Calculated properties

## inward diffusion of C at the Al-terminated RuAl(100) surface, 1.4 C atoms/nm², from its most stable site up to 2.15 Å deep to that 2.15 to 4.3 Å deep
RPBE on rescaled rev-vdW-DF2 geometries results
remark: not checked against measurements
overall energy barrier without zero-point correction: 1.34 eV

## silicon (Fd-3m), O interstitial at the perfect screw (0°) dislocation, Burgers vector 1/2⟨110⟩, line along ⟨110⟩, core structure: glide set, reconstructed with a double period, one defect per 15.4 Å of line
DFT-r2SCAN results
remark: this method missed its lab check; the clean core has a lower form, which was corrected for
segregation energy to the dislocation with EF at VBM + 0.21 eV, sign chosen so that positive means attraction: 1.35 eV
segregation energy to the dislocation with EF at VBM + 0.57 eV, sign chosen so that positive means attraction: 1.35 eV